We ran r2SCAN+rVV10 on a Co atom (bonded to N and 3 C) of intact adsorbed Co(CO)3(NO) on amorphous HfO2 with 6.7 OH per nm² (coverage 0.84 per nm²) (remark: one small patch, and a learned potential made the glass) and found that its internuclear distance of the cobalt-nitrogen bond is 1.65 Å, its length of the shortest cobalt–carbon bond is 1.77 Å, its d$_{max}$(Co–C) is 1.78 Å and its vertical position with respect to the top non-H surface atom prior to adsorption is 0.3 Å.